According to r2SCAN+U+rVV10 shifted to the HSE06 gap, MnCoTlCl$_{6}$ (P1) has a n at 589 nm along the indicatrix axis 30° from the crystallographic c axis of 1.76, a refractive index n at 12° from [010] (λ = 589 nm) of 2.06 and a principal refractive index at 589 nm (34° from a) of 2.22.
At the r2SCAN shifted to the HSE06 gap level, GaCrV (I4mm) shows a refractive index perpendicular to the c axis at 589 nm of 6.12 and an index of refraction for c-polarized light (589 nm) of 5.39.
According to r2SCAN+rVV10 shifted to the HSE06 gap, C12H10CuN6O3 (P-1) has a refractive index n at 46° from [010] (λ = 589 nm) of 1.54, a principal refractive index at 589 nm (29° from a) of 2.00 and a n at 589 nm along the indicatrix axis 16° from the crystallographic c axis of 2.19.
At the r2SCAN+rVV10 shifted to the HSE06 gap level, BeSb2 (C2/c) shows a principal refractive index at 589 nm (41° from a) of 4.38, a n (E ∥ b, λ = 589 nm) of 4.37 and a n at 589 nm along the indicatrix axis 22° from the crystallographic c axis of 4.49.
According to r2SCAN shifted to the HSE06 gap, TcRb$_{2}$ClF$_{5}$ (I4mm) has a refractive index perpendicular to the c axis at 589 nm of 1.56 and an index of refraction for c-polarized light (589 nm) of 1.63.
According to r2SCAN shifted to the HSE06 gap, NiCm$_{6}$Si$_{2}$S$_{14}$ (P3) has a refractive index perpendicular to the c axis at 589 nm of 2.68 and an index of refraction for c-polarized light (589 nm) of 2.65.
According to r2SCAN+rVV10 shifted to the HSE06 gap, ZnLaCsTe$_{3}$ (Cmcm) has a refractive index for 589 nm light polarised parallel to the a-axis of 2.82, a n (E ∥ b, λ = 589 nm) of 2.60 and an index of refraction for c-polarized light (589 nm) of 2.83.
According to r2SCAN shifted to the HSE06 gap, K2LiNbO4 (C2/m) has a principal refractive index at 589 nm (32° from a) of 1.72, a n (E ∥ b, λ = 589 nm) of 1.73 and a n at 589 nm along the indicatrix axis 31° from the crystallographic c axis of 1.74.